First-principles data

At the r²SCAN+SOC level, the (001) surface of tetragonal TiPd4 [#87] (d_slab = 3.8 Å) shows a work function of 4.59 eV.
According to HSE06, the (11-20) surface of trigonal RuIrPd [#156] (d_slab = 5.4 Å) has a work function of 4.95 eV.